Computed values

Task: estimate the WC result for CoInAgCu2 (Cmcm).
Answer: net spin moment 0.33 μB/atom

Task: estimate the HSE06 result for the Ta2Pd3 (110) surface (I4/mmm) (7.9 Å film).
Answer: work function Φ 4.24 eV